First-principles data

## V_O in TiN(001)/m-ZrO₂(010)/TiN(001) with 5.5 additional O/nm², interface 1, m-ZrO₂ side, 6.7 Å from the electrode's surface plane, site bonded to 3 Zr, 9.2×10¹³ /cm²
HSE06 results
remark: one site in one model; a lone defect's would differ; far spins add noise; not checked against measurements
formation energy at the electrode's Fermi level (against O2 molecules): 5.47 eV
scavenging energy to move this site's O into the electrode (negative if favourable) (on an inner site of the electrode's N, which is pushed towards the interface or into it): 4.55 eV
scavenging energy to move this site's O into the electrode (negative if favourable) (in a vacancy of N that the electrode already has): 1.02 eV
energy to move this site's O to the nearer interface (negative if favourable): 3.54 eV

## gas-phase reaction MgCp(hmds) → MgCp + hmds, hmds: bis(trimethylsilyl)amido
a collision-limit estimate on PBE0-D3(BJ) results
remark: not checked against measurements
log10 of an upper bound on the high-pressure rate constant in s⁻¹ (200 °C): -22.8
log10 of an upper bound on the high-pressure rate constant in s⁻¹ (300 °C): -15.4
log10 of an upper bound on the high-pressure rate constant in s⁻¹ (400 °C): -10.2